compound & system & theory & remark & result \\
\hline
isolated neutral Mo–I atom pair & head-on approach along the lowest potential curve found, at the stated c.m. energy & scalar-relativistic LDA & not checked against measurements & distance of closest approach (at 1000 eV) 0.708 Å; distance of closest approach (at 3000 eV) 0.508 Å \\
H-covered Ge(110) & reaction SiHCl3(g) + H* → SiHCl2* + HCl(g) (exchange with a surface group; the two bonds swap partners) at a surface Ge atom, 1.36 nm² cell & ωB97M-V//r2SCAN+rVV10 & not checked against measurements & adsorption energy before reaction (negative if bound) -0.32 eV; reaction energy (from the separated reactants to the separated products) 0.62 eV; reaction energy (from the separated reactants to the adsorbed products, before desorption) 0.39 eV; desorption energy of the gaseous product 0.23 eV \\
α-cristobalite SiO2(101) with 4.9 single silanols per nm² & etch step (*O)Si(CH3)3 + H2O(g) → *OH + Si(CH3)3(OH)(g) (H2O breaking the last Si-O back bond), 1.63 nm² cell & HSE06-D3(BJ)//r2SCAN+rVV10 with a CCSD(T) cluster correction & not checked against measurements & adsorption energy before reaction (negative if bound) -0.61 eV; reaction energy (from the separated reactants to the separated products) 0.54 eV; reaction energy (from the separated reactants to the adsorbed products, before desorption) -0.38 eV; desorption energy of the gaseous product 0.92 eV \\
the gas-phase dissociative ionization e⁻ + OSiMe3 → Si(O)Me2⁺ + CH3 + 2 e⁻ & parent molecule: trimethylsiloxyl radical & ωB97M-V//ωB97X-D3(BJ) & not checked against measurements & thermochemical threshold energy at 0 K 10.49 eV \\
CH3CH2CH3 adsorbed on the (010) surface of NiSi with mixed Ni/Si termination (lattice parameters b < a < c) & - & detailed balance with unit sticking on r2SCAN+rVV10//rev-vdW-DF2 & the same calculation in rev-vdW-DF2 missed its lab check on binding energies & log10 of the desorption rate constant in s⁻¹ (200 °C) 11.7; log10 of the desorption rate constant in s⁻¹ (300 °C) 12.2; log10 of the desorption rate constant in s⁻¹ (400 °C) 12.5 \\
aqueous Ge-H bond hydrolysis in GeH(GeH3)2-H (a Ge model cluster) & no further explicit waters, etchant at 1 mol/L, direct path with no adduct & PBE0-D3(BJ)/SMD//B3LYP-D4 & this method missed its lab check & Gibbs energy of the reactant complex relative to the separated reactants (25 °C) 10.5 kJ/mol; Gibbs energy of the transition state relative to the separated reactants (Ge-O forms, Ge-H breaks and H transfer, 25 °C) 206.0 kJ/mol; Gibbs energy of the product complex relative to the separated reactants (25 °C) 22.9 kJ/mol \\
Rh2 cluster adsorbed on the clean (-111) surface of monoclinic HfO2 & lowest-energy geometry found, no chemical reaction with the support & HSE06+D3(BJ)//r2SCAN+rVV10 & the same calculation in r2SCAN+rVV10 missed its lab check; rests on an intact structure that is metastable against reacting with the surface & binding energy per atom against isolated adatoms (positive if bound) 0.60 eV; energy to detach one atom as an isolated adatom 1.21 eV \\
SiH2N(CH3)2* → SiHN(CH3)2* + H* on Mo(111) & - & RPBE//rev-vdW-DF2 & - & activation barrier from the adsorbed reactant 0.23 eV \\
amorphous InGaZnO4 (cooled at 270 K/ps) & O atom (bonded to 1 Ga and 2 Zn; 3.92 Å from the defect) at interstitial H (charge -1; as H on metal; nearest metals Ga at 1.6 Å, Ga at 2.0 Å, In at 2.6 Å, Zn at 3.5 Å and Zn at 3.5 Å) & r2SCAN meta-GGA & such values missed their lab check; a learned potential made the glass; usually not the lowest form at this charge & quadrupole coupling C_Q of ¹⁷O 4.85 MHz; field-gradient asymmetry η 0.76 \\
Cu-for-B substitution in a suspended h-BN monolayer & - & r2SCAN+rVV10+SOC & the conduction band edge is a weakly bound state; such values missed their lab check & transition level below conduction band (0/-1) 2.56 eV \\
AlMe3 adsorbed on hydroxylated β-Ga2O3(010), with 5.8 terminal OH and 5.8 bridging OH per nm² & coverage 0.73 × 10¹⁴ cm⁻², molecular state & HSE06-D3//r2SCAN+rVV10 & not checked against measurements; counts from the monomer, though the vapour can be largely dimers; at best metastable, as a reacted form is lower in r2SCAN+rVV10 & adsorption energy (negative if bound) -1.54 eV \\
rock-salt ZrN & helium hopping between interstitial positions, path: the lowest for long-range travel & r2SCAN meta-GGA & not checked against measurements & migration barrier 1.04 eV; migration volume (positive if pressure raises the barrier) 2.6 Å³; slope of the migration barrier with tensile biaxial strain in the (001) plane (minimum over orientations) -218 meV/%; slope of the migration barrier with tensile biaxial strain in the (001) plane (maximum over orientations) 8 meV/%; slope of the migration barrier with tensile strain under uniaxial stress along [100] (minimum over orientations) -90 meV/%; slope of the migration barrier with tensile strain under uniaxial stress along [100] (maximum over orientations) 96 meV/% \\